DFT results

formula, symmetry, case, method, result, observed
BaRh₂SnGe, I4mm, -, r2SCAN, enthalpy of formation -0.74 eV atom⁻¹, -
RbRuOF₄, C2/m, -, r2SCAN+rVV10, bulk elastic modulus 46 GPa, -
Zr₂FeAl₃, Pmna, -, PBE, magnetic moment 0.00 μB/atom, -
LuCo₄Ge₂, P4₂/mnm, "double counting: fixed, kelvin: 600", "PBEsol+DMFT at 600 K with a fixed double counting, paramagnetic", "charge gap of the paramagnetic DMFT solution 0.0 eV; mass renormalisation factor within DMFT 1.7; γ_DMFT per f.u. 33.9 mJ/(mol K²); max. long-lived local moment m_z (DMFT, PM phase) 0.4 Bohr magnetons; largest DMFT instantaneous on-site magnetic moment (z component) 1.50 Bohr magnetons", -
Bi₃O₄I, C2/c, -, r2SCAN+D4, magnetic moment 0.00 μB/atom, -
Tl2PdSnS4, I4/mcm, -, r2SCAN+rVV10, "Debye sound velocity 1.64 km/s; fastest elastic wave speed in any crystal direction 4.19 km/s; minimum acoustic velocity v_min over all propagation directions 1.25 km/s; polycrystalline acoustic impedance 19.1 MRayl; Cahill–Watson–Pohl κ_L,min at T = 300 K 0.38 W/(m·K)", -
perovskite KMgF₃, -, -, r2SCAN0, calculated smallest valence-to-conduction band separation at the same k-point 11.42 eV; density 3.23 g/cm^3; signed distance to the hull of all other phases (positive above) -24 meV/atom, "density = 3.151 g/cm³ (perovskite, single crystal, 298 K, bulk density)"
Fe2UO6, P42/mnm, -, r2SCAN, density 7.07 g/cm^3; signed distance to the hull of all other phases (positive above) 26 meV/atom; atomisation energy per atom 5.89 eV atom⁻¹, -